Simulation summary

ordered BaSb0.75As0.25 (space group P1, #1) by DFT (r2SCAN) -> density of states N(E) averaged over approximately E_F ± 0.4 eV 0.212 states/eV per atom, enthalpy of mixing ΔH_mix from the C2/m end members BaSb and BaAs 15.68 meV atom⁻¹
Y-Zr-Zn compound YZrZn2 (space group P4/mmm, #123) by DFT (PBEsol) (remark: without LO-TO splitting) -> highest-frequency Γ mode without LO–TO splitting 175 cm^-1
Ti-Co-Ga compound Ti2Co3Ga (space group P-3m1, #164) by WC -> magnetic moment per atom 0.3 Bohr magnetons per atom
Sc-Ag-Ga compound ScAgGa (space group P-62m, #189), (10-10) face, 6.4 Å slab by DFT (r2SCAN) -> density of states N(E) averaged over approximately E_F ± 0.2 eV 0.866 states/eV per atom
Ba-Ga-Al compound BaGa3Al (space group I4mm, #107), (1 0 0) face, 13.6 Å slab by hybrid DFT (HSE06) (remark: doubtful: it includes the strain energy of another functional's geometry) -> surface energy per unit area 0.8 J m⁻²
Sr3CaPt2Pd (space group R3m) by DFT (r2SCAN) -> ΔH_f -0.7 eV per atom
Sr-In compound SrIn5 (space group P6/mmm, #191) by HISS (remark: doubtful) -> density of states N(E) averaged over approximately E_F ± 0.4 eV 0.492 states/eV per atom
Sn3Si4 (tin silicide) (space group C2/m, #12), neutral missing tin atom (v_Sn) (site 3 of 3), 42 atoms per supercell by DFT (PBEsol) -> density of states N(E) averaged over approximately E_F ± 0.4 eV 0.178 states/eV per atom